Calculated properties

Formula & Symmetry & Functional & Fermi-level density of states [per eV per atom] \\
\hline
orthorhombic Ca-La-Pd-In compound CaLaPd$_2$In$_4$ & Amm2 & r2SCAN meta-GGA & 0.44 \\
tetragonal Pt$_8$Ga$_2$As (platinum gallium arsenide) & P4/mmm & r2SCAN meta-GGA & 0.48 \\
monoclinic Ta-Nb-Sn compound Ta$_4$NbSn & C2/m & r2SCAN meta-GGA & 0.75 \\
La2Co3CuGe4 & P-4m2 & r2SCAN meta-GGA & 0.65 \\
orthorhombic Sc$_4$GaSnN (scandium gallium tin nitride) & Cmcm & r2SCAN meta-GGA & 0.098 \\
trigonal YCu$_2$P$_2$ (yttrium copper phosphide) & P$\bar{3}$m1 & r2SCAN meta-GGA & 0.46 \\
hexagonal MgFe$_6$Ge$_6$ (magnesium iron germanide) & P6/mmm & r2SCAN meta-GGA & 0.25 \\
tetragonal Sc-Nb-Pd compound ScNb$_2$Pd$_9$ & I4/mmm & r2SCAN meta-GGA & 0.33 \\
orthorhombic Pt-Au-Zn compound Pt$_5$AuZn$_2$ & Pbam & r2SCAN meta-GGA & 0.77 \\
tetragonal YCoCuSi$_2$ (yttrium cobalt copper silicide) & I$\bar{4}$m2 & r2SCAN meta-GGA & 0.32 \\
LaRu2Ga3 & Cmcm & r2SCAN meta-GGA & 0.54 \\
orthorhombic Nb$_3$CoB$_7$ (niobium cobalt boride) & Cmcm & r2SCAN meta-GGA & 0.37 \\
CeCo2P2 & I4/mmm & r2SCAN meta-GGA & 0.20 \\
tetragonal Pd$_2$AuSb (palladium gold antimonide) & P4/mmm & r2SCAN meta-GGA & 0.36 \\
Y4FeSn & P-1 & r2SCAN meta-GGA & 0.48 \\
tetragonal Zr-Ti-Cu-Au compound ZrTiCuAu & P4mm & r2SCAN meta-GGA & 0.60 \\
tetragonal BaCu$_2$InS$_4$ (barium copper indium sulfide) & I$\bar{4}$2m & r2SCAN meta-GGA & 0.35 \\
tetragonal Mg-Pd-Zn compound MgPd$_2$Zn$_2$ & P4/mbm & r2SCAN meta-GGA & 0.35 \\
cubic MgGaF$_6$ (magnesium gallium fluoride) & Fm$\bar{3}$m & r2SCAN meta-GGA & 0.67 \\
hexagonal Th$_2$ZrB$_6$C$_3$ & P6/mmm & r2SCAN meta-GGA & 0.26 \\
monoclinic Sc-Zr-Zn compound ScZr$_2$Zn & Cm & r2SCAN meta-GGA & 0.79 \\
HfFe2Pd9 & P4/mmm & r2SCAN meta-GGA & 0.39 \\
CaAg7Zn5 & Imm2 & r2SCAN meta-GGA & 0.31 \\
tetragonal Eu$_2$VO$_4$(SO$_4$) & I$\bar{4}$m2 & r2SCAN meta-GGA & 0.89 \\
tetragonal La-Ga compound La$_4$Ga & P$\bar{4}$2$_1$c & r2SCAN meta-GGA & 1.07 \\
orthorhombic Te$_3$Se & Pmmn & r²SCAN+rVV10 & 0.24 \\
tetragonal Hf$_5$SnGe$_2$ (hafnium tin germanide) & I4/mcm & r2SCAN meta-GGA & 0.82 \\
LaYCuAg & F-43m & r2SCAN meta-GGA & 0.65 \\
orthorhombic La$_2$Rh$_2$Ir$_3$B$_4$ (lanthanum rhodium iridium boride) & Fmmm & r2SCAN meta-GGA & 0.33 \\
Co4Al11 & P-1 & r2SCAN meta-GGA & 0.34 \\
Sc6SnBi2Te3 & C2/m & r²SCAN+rVV10 & 0.39 \\
Sr2LaGe6 & P6/mmm & r2SCAN meta-GGA & 0.41 \\